Computed values

compound  system  functional  remark  result
oxygen diffusing along a symmetric Σ3 (112)[1$\bar{1}$0] tilt grain boundary in BCC tantalum  -  RPBE  the same calculation in r2SCAN missed its lab check  [1$\bar{1}$0] diffusion activation energy, migration plus any defect formation 1.29 eV; [11$\bar{1}$] diffusion activation energy, migration plus any defect formation 1.27 eV; change in diffusion activation energy from bulk to boundary (direction of lowest activation energy) 0.37 eV; activation energy of the triple product sδD_gb minus that of bulk diffusion (easiest direction) 0.07 eV
InSe multilayer of 4 layers stacked AbbA-CaaC-AccA-CbbC  atomic planes listed from the bottom, A/B/C for anions and a/b/c for cations  rev-vdW-DF2  not checked against measurements; sensitive to the choice of valence shells  binding energy per pair of adjacent layers 15.74 meV/Å^2